At the r2SCAN+rVV10 level, the (001) surface of Ca8Cd7As6Se6 (Pm) (remark: may be polar) shows a γ$_{surf}$ of 0.60 J m-2.
According to DFT-r2SCAN, a (0 0 1)-oriented Nb$_{4}$W$_{4}$CuHg surface (C2/m) has a γ$_{surf}$ of 0.31 J m-2.